Computed values

Task: estimate the rev-vdW-DF2//r2SCAN+rVV10 result for the reaction [C6H5N]H* + HfCl4 → [C6H5N]HfCl3* + HCl at a full inhibitor layer of aniline (bound by aniline → C6H6N* + H*; 1.4 per nm²) on dried non-crystalline SiO2 featuring exposed, strained Si sites and free OH groups at an areal density of 1.4 nm⁻² (lateral cell area: 1.45 nm²) (remark: not checked against measurements; from a constrained structure, not a true saddle; one patch of a glass that a learned potential made; the slab has a lower form).
Answer: TS energy relative to separated reactants 0.50 eV and transition-state energy relative to the adsorbed state 1.40 eV